Computed values

## ScCuY2Te5 [Cmc21]
r²SCAN+rVV10 results
nearest neighbours (Cu–Te): 2.54 Å
nearest neighbours (Sc–Te): 2.77 Å
nearest neighbours (Y–Te): 3.12 Å

## AuPd9Ti2 [P4/mmm]
r2SCAN results
nearest neighbours (Ti–Pd): 2.66 Å
nearest neighbours (Pd–Pd): 2.73 Å
nearest neighbours (Pd–Au): 2.77 Å

## YCsP2Se4S3 [C2]
r²SCAN+rVV10 results
nearest neighbours (P–S): 2.02 Å
nearest neighbours (P–Se): 2.18 Å
nearest neighbours (Y–S): 2.74 Å
nearest neighbours (Cs–S): 3.62 Å

## AuLaBaS3 [Pnma]
r²SCAN+rVV10 results
nearest neighbours (Au–S): 2.41 Å
nearest neighbours (La–S): 2.92 Å
nearest neighbours (Ba–S): 3.17 Å

## AuAg2Cu [P4mm]
r2SCAN results
nearest neighbours (Cu–Au): 2.66 Å
nearest neighbours (Cu–Ag): 2.69 Å
nearest neighbours (Ag–Ag): 2.89 Å

## C18H10Cl6N4 [C2/c]
r²SCAN+rVV10 results
nearest neighbours (C–H): 1.08 Å
nearest neighbours (C–N): 1.32 Å
nearest neighbours (C–C): 1.38 Å
nearest neighbours (C–Cl): 1.77 Å

## Zn4PdBa2Ge3 [P-4m2]
r2SCAN results
nearest neighbours (Pd–Zn): 2.58 Å
nearest neighbours (Zn–Ge): 2.58 Å
nearest neighbours (Ba–Ge): 3.43 Å

## YRaBr5 [C2/c]
r²SCAN+rVV10 results
nearest neighbours (Y–Br): 2.85 Å
nearest neighbours (Ra–Br): 3.40 Å

## La2PdIn2 [C2/m]
r2SCAN results
nearest neighbours (Pd–In): 2.73 Å
nearest neighbours (La–Pd): 3.01 Å

## Sc2AuAlC [P4/mmm]
r2SCAN results
nearest neighbours (Al–C): 1.95 Å
nearest neighbours (Sc–C): 2.27 Å
nearest neighbours (Sc–Au): 2.99 Å

## Bi8ZnBa4 [Pmm2]
r²SCAN+rVV10 results
nearest neighbours (Zn–Bi): 2.71 Å
nearest neighbours (Bi–Bi): 3.15 Å
nearest neighbours (Ba–Bi): 3.54 Å

## Sn2AgTe3 [Immm]
r²SCAN+rVV10 results
nearest neighbours (Ag–Te): 3.00 Å
nearest neighbours (Sn–Te): 3.06 Å

## MgCu4Zn [F-43m]
r2SCAN results
nearest neighbours (Cu–Cu): 2.42 Å
nearest neighbours (Cu–Zn): 2.84 Å
nearest neighbours (Mg–Cu): 2.84 Å

## magnetoplumbite-type Al12PbO19
r2SCAN results
nearest neighbours (Al–O): 1.76 Å
nearest neighbours (Pb–O): 2.76 Å

## Sr2Ag2RuO6 [C2/m]
r2SCAN results
nearest neighbours (Ru–O): 1.86 Å
nearest neighbours (Ag–O): 2.05 Å
nearest neighbours (Sr–O): 2.49 Å

## MgTh8S17 [C2/m]
r2SCAN results
nearest neighbours (Mg–S): 2.46 Å
nearest neighbours (Th–S): 2.79 Å